Calculations on orthorhombic ZrMoTe₄ [Pmmn] with r2SCAN yield a DOS within ~0.4 eV of EF of 0.616 states/eV per atom.
Calculations on orthorhombic Ta₂HfAl₉ [Fmmm] with HSE06 yield a DOS within ~0.4 eV of EF of 0.193 states/eV per atom.
With rMS-RPBEl, we obtain for tetragonal Hf₄PbSiAs₆ [I4̄2m] a DOS within ~0.4 eV of EF of 0.383 states/eV per atom.
With PBEsol, we obtain for tetragonal YTiSi [P4/nmm] a DOS within ~0.4 eV of EF of 1.090 states/eV per atom and an ω_max(Γ) of the simulation cell of 313.2 cm⁻¹.
With PBEsol, we obtain for orthorhombic Ba₅CaSr₃Mg₃ [Cmm2] a DOS within ~0.4 eV of EF of 1.242 states/eV per atom, an isotropic shear modulus μ (Hill approximation) of 8.35 GPa, a polycrystalline Young's modulus (Hill) of 20.78 GPa, an ω_max(Γ) of the simulation cell of 168.8 cm⁻¹, an alloy formation enthalpy from the P4/mmm parent compounds Ba₂SrMg and Ca₂SrMg of 3.561 meV per atom and a ν (Hill average) of 0.244.
With LDA, we obtain for orthorhombic ordered HfBr₂.₅Cl₀.₅ [Amm2] a DOS within ~0.4 eV of EF of 0.519 states/eV per atom.
With optB88-vdW, we obtain for Ta2HfSnSe8 [C2/m] a DOS within ~0.4 eV of EF of 0.344 states/eV per atom.
Calculations on trigonal WRe₂O₈ [P3̄m1] with r2SCAN yield a DOS within ~0.4 eV of EF of 0.339 states/eV per atom.
With vdW-DF3-opt2, we obtain for tetragonal Zr₄RuRh [P4/mmm] a DOS within ~0.4 eV of EF of 0.848 states/eV per atom.
With HSE06, we obtain for monoclinic Nb₉Fe₂Ru [C2/m] (+1% (001) biaxial strain) a DOS within ~0.4 eV of EF of 0.478 states/eV per atom, a total energy per atom referenced to zero strain of 3.459 meV per atom and an average of the two in-plane principal stresses (tension taken as positive) of 3.312 GPa.
Calculations on cubic SiSe₂ [Pa3̄] with LDA yield a DOS within ~0.4 eV of EF of 0.421 states/eV per atom.
With HSE06, we obtain for monoclinic ordered Ta₅Si₀.₅Ge₀.₅ [C2/m] a DOS within ~0.4 eV of EF of 0.556 states/eV per atom.